Simulation summary

At the PET-MAD-S 1.6 (machine-learned potential) level, GaAl2BN4 in Pmm2 shows an energy relative to the Pm order of 3.208 meV/atom. At the rigid-ion Morse (force field) level, ordered Mg0.5Zn0.5O in R-3m (uniaxial strain ∥ [1-100]: -1%) shows a lowest optical phonon at the zone centre (negative if imaginary) of 194.1 cm⁻¹.